First-principles data

| crystal | symmetry | case | functional | remark | result | measured |
|---|---|---|---|---|---|---|
| ZrTi2O6 | No. 5 | neutral point defect Zr(i), simulation box of 36 atoms | DD-r2SCANH | - | theoretical maximum gap around the Fermi energy 4.297 eV; theoretical ε(lowest unoccupied) − ε(highest occupied) 1.951 eV | - |
| Sc2VO5 | No. 82 | point defect Ga(V) (4-fold site), 1 in every 5 substituted | r2SCAN+rVV10 | - | theoretical maximum gap around the Fermi energy 1.635 eV; theoretical ε(lowest unoccupied) − ε(highest occupied) 0.000 eV | - |
| Cd3SSe2 | No. 157 | point defect N(Se) (site 2 of 2), 8.33% N doping | hybrid DFT (HSE06) | - | theoretical maximum gap around the Fermi energy 1.549 eV; theoretical ε(lowest unoccupied) − ε(highest occupied) 0.000 eV | - |
| disodium manganese diphosphate | No. 2 | point defect Mg(Na) (5-fold site), 1 in every 8 substituted | GW (G0W0@r2SCAN) | - | theoretical maximum gap around the Fermi energy 3.052 eV; theoretical ε(lowest unoccupied) − ε(highest occupied) 1.251 eV | - |
| cinnabar-type HgSe | P3221 | - | BLYP | - | theoretical maximum gap around the Fermi energy 1.088 eV; theoretical ε(lowest unoccupied) − ε(highest occupied) 1.088 eV | HgSe (F-43m): band gap = 0.0 eV (zero-gap material) |
| MgHg4Zn3S8 | No. 156 | - | hybrid DFT (HSE06) | - | theoretical maximum gap around the Fermi energy 1.476 eV; theoretical ε(lowest unoccupied) − ε(highest occupied) 1.476 eV | - |
| InGaAl4As6 | No. 6 | - | hybrid DFT (HSE06) | - | theoretical maximum gap around the Fermi energy 1.875 eV; theoretical ε(lowest unoccupied) − ε(highest occupied) 1.875 eV | - |
| MgPb2S3 | P-3m1 | Se substituting for S (next to 3 Mg and 3 Pb), 1 in 12 | SG4 | - | theoretical maximum gap around the Fermi energy 0.247 eV; theoretical ε(lowest unoccupied) − ε(highest occupied) 0.247 eV | - |
| Ca2Sn3O8 | No. 12 | - | DFT (r2SCAN) | - | theoretical maximum gap around the Fermi energy 3.275 eV; theoretical ε(lowest unoccupied) − ε(highest occupied) 3.275 eV | - |
| CaHfSiO5 | No. 15 | point defect Bi(Si), 1 in every 4 substituted | DD-PBE0 | doubtful | theoretical maximum gap around the Fermi energy 2.645 eV | - |
| Cu2InAlTe4 | No. 121 | point defect Ag(Cu), 10% Ag doping | hybrid DFT (HSE06) | - | theoretical maximum gap around the Fermi energy 1.139 eV; theoretical ε(lowest unoccupied) − ε(highest occupied) 1.139 eV | - |
| In5Ga3As8 | No. 25 | point defect P(As) (site 1 of 6), 1 in every 16 substituted | hybrid DFT (HSE06) | - | theoretical maximum gap around the Fermi energy 0.630 eV; theoretical ε(lowest unoccupied) − ε(highest occupied) 0.630 eV | - |